DFT results

compound; system; theory; remark; absorption energy per atom at the most stable site relative to N2 gas [eV]
single N atom inserted into amorphous Ta50C25N25; mean over sampled cells, zero-point vibrations neglected; PBEsol on rescaled r2SCAN geometries; "not checked against measurements; a most stable site has a host atom moved to another place, and a lower one may have been missed; a cell of the glass isn't fully settled; a learned potential made the glass"; -2.07